| crystal | case | functional | ground-state q_Bader(P) [e] | shift in the QTAIM atomic charge of P from its value in the defect-free crystal [e] |
|---|---|---|---|---|
| ZB indium phosphide | indium–phosphorus divacancy, charge 0, atom: P with 3 In at 2.52 to 2.54 Å, 2.2 Å from the defect | r2SCAN meta-GGA | -0.67 | 0.15 |